## Pt2Cu5Ga (Pbam, orthorhombic)
DFT (r2SCAN) results
CIELAB lightness L*: 83
redness (a*): 2
b* coordinate in CIELAB colour space: 5
metric chroma C*_ab: 5

## C2H8ONI (P-1, triclinic)
hybrid DFT (HSE06) results
computed minimum direct energy gap: 5.32 eV
computed electronic band gap E_g with SOC included: 5.11 eV
computed lowest direct bandgap including spin-orbit interaction: 5.11 eV